| Compound | Space group | Case | Theory | Result | measured |
|---|---|---|---|---|---|
| face-centered cubic Pt | - | - | GGA-PBE | density of states within about 0.2 eV of the Fermi level 1.792 states/eV per atom; mean Fermi velocity 4.323 10⁵ m/s; shear modulus (Hill average) 65.66 GPa; Young's modulus (Hill average) 181.2 GPa; elastic constant C11 316.6 GPa; elastic constant C12 219.2 GPa | shear modulus 61 GPa (fcc), Young's modulus 170 GPa (polycrystal, wire), C11 347 GPa (fcc), C12 250 GPa (single crystal) |
| Al₂LiRh | Fm3̄m, no. 225 | at the lattice parameters of LiRhGa₂ | WC | density of states within about 0.2 eV of the Fermi level 0.376 states/eV per atom; mean Fermi velocity 8.108 10⁵ m/s | - |
| Ge | - | atomically thin sheet | GGA-PBEsol | density of states within about 0.2 eV of the Fermi level 0.138 states/eV per atom; mean in-plane Young's modulus of the sheet 55.32 N/m | - |
| C₂HfTa | R3̄m, no. 166 | - | TPSS | density of states within about 0.2 eV of the Fermi level 0.272 states/eV per atom; mean Fermi velocity 7.611 10⁵ m/s | - |